First-principles data

HISS predicts that a Co interstitial in baddeleyite-type HfO2 (spin-polarized, total moment 2 μB at charge state +1 and 1 μB at charge state 0, not the lowest-energy structure but a metastable one at charge state +1) (remark: the host also self-traps holes; such values missed their lab check) has a FWHM at 0 K of the luminescence from hole capture by a centre of charge 0 of 0.50 eV.